compound  space group  case  functional  remark  result
Ge3Si2C  I-4m2  -  DFT-r2SCAN  -  volume per atom 18 Å^3/atom
ZrAuIn  P63/mmc  (11-20) surface, 9.6 Å film  DFT-HSE06  -  mean density of states in a window of roughly ±0.2 eV centred on E_F 0.410 states/eV per atom
Ga2 N1 Sc6  Fm-3m  Cd_{Ga}, 1/8 substitution  DFT-PBEsol  -  energy of substitution 0.6 eV
Ag1 In4 Sb1 Se8  R3m  neutral V_{Se} (next to 3 In and 1 Sb), 28-site supercell, all Δμ = 0 relative to the elemental phases  PET-OMat-S (machine-learned potential)  -  energy of formation 0.9 eV
Co1 Ga5 Sr1  P4/mmm  Ge_{Ga} (12-fold site), 1/20 substitution  HSEsol  -  mean density of states in a window of roughly ±0.4 eV centred on E_F 0.283 states/eV per atom
Mo1 S2 Ta1 Te2  Pm  nanosheet, 1 layer thick  rVV10  -  E_f -0.5 eV per atom
CrRu2  P63/mmc  (10-10) surface, 14.2 Å film  DFT-PBEsol  -  surface formation energy 3.1 J m-2
Fe1 Ir3  P4/mmm  W_{Fe}, 1/8 substitution  DFT-PBEsol  -  energy of substitution -1.3 eV
Bi1 O3 Sc1(001) slab  P21/c  3.8 Å thick layer  HISS  -  ionization potential 7.1 eV
Cs2 F5 Hg1  P4/mmm  Al_{Hg}, 1/4 substitution  HISS  doubtful: the cells may differ in a second way, such as a distortion that only some of them made, so their differences needn't come from the stated change  mean density of states in a window of roughly ±0.4 eV centred on E_F 0.180 states/eV per atom
B2 Co1 Fe2  P4/mbm  -  PET-OMat-S (machine-learned potential)  -  lowest Γ-point phonon frequency excluding acoustic modes (imaginary reported as negative) 168.3 1/cm
Ga2 La1 Pd2 Sc1(10-10) slab  P-3m1  11.5 Å thick layer  mBEEF  doubtful  mean density of states in a window of roughly ±0.2 eV centred on E_F 0.760 states/eV per atom
Co8 Fe1  I4/mmm  -  optPBE-vdW  -  net magnetic moment μ 1.7 Bohr magnetons per atom
Cr4 Hf1 Ti1  F-43m  neutral Hf_{Cr}, 24 atoms per supercell  DFT-PBEsol  -  mean density of states in a window of roughly ±0.4 eV centred on E_F 0.781 states/eV per atom
lithium niobite (LiNbO2)  -  Sn_{Nb}, 1/8 substitution  DFT-PBEsol  -  energy of substitution 6.2 eV
Al2 As2 Ga1 P1(001) slab  Immm  22.7 Å thick layer  DFT (LDA)  -  mean density of states in a window of roughly ±0.2 eV centred on E_F 0.414 states/eV per atom